Simulation summary

[r2SCAN+U+rVV10, with HSE06's ε∞] HfCoLa2O6 (P2_1/c, No. 14): ε(0) = 24.3
[DFT (r2SCAN)] chrysoberyl (Al2BeO4): ε(0) = 8.8; vs lab value: static permittivity 8.93 (chrysoberyl)
[DFT (r2SCAN)] RbNaTlGaF6 (F-43m): ε(0) = 10.9
[hybrid DFT (HSE06)] Al7GaSc4Lu4O24 (P-1, No. 2): ε(0) = 18.4